Simulation summary

Formula & System & Theory & Remark & Infrared intensity (per cell, field normal to the surface) [km/mol] \\
\hline
(110)-oriented silicon with hydrogen surface termination outside the reaction site & band of the Si-H stretch of SiH bonded to Si (one mode per cell) at the reacting site after the step SiH2CH3* → SiH* + CH4(g) (at two bonded surface atoms (Si-SiH2CH3 and Si-H)), 1.3 nm² cell & rev-vdW-DF2 & not checked against measurements; the product may have lower forms & 6.0 \\
α-cristobalite SiO2(101) with 4.9 single silanols per nm² & band of the bend of CH bonded to two C and Hf (mixed with the C-C stretch of CH bonded to two C and Hf; the 3rd highest in wavenumber of 6 such; 2 modes per cell) at the reacting site after the step O-Hf(C5H5)(NMe2)2* → O-HfH(C5H5)(NMe2)* + MeN=CH2 (earlier: HfCp(NMe2)3 binds at O-H and loses NMe2 as HNMe2), 1.6 nm² cell & r2SCAN+rVV10 & not checked against measurements; the product may have lower forms & 4.9 \\